| Compound | Symmetry | Method | Computed bandgap [eV] |
|---|---|---|---|
| Bi₁₆PdGe₁₆Te₄₇ | #1 | HSE06 | 0.83 |